Calculations on HfTi5C3N3 (space group Cm) (+3.6% biaxial strain in the (100) plane, other dimensions held) with DFT-r2SCAN yield a ⟨d$_{NN}$⟩ of 2.141 Å, a d$_{min}$(N–first shell) of 2.102 Å and a longest N–neighbour distance in the first coordination sphere of 2.276 Å.

Calculations on β′-molybdenum(VI) oxide (+0.5% (001) biaxial strain) with MACE-MPA-0 (machine-learned potential) (remark: doubtful) yield an energy relative to the unstrained structure of 0.110 meV/atom and a mean in-plane normal stress in the tension-positive convention of 0.257 GPa.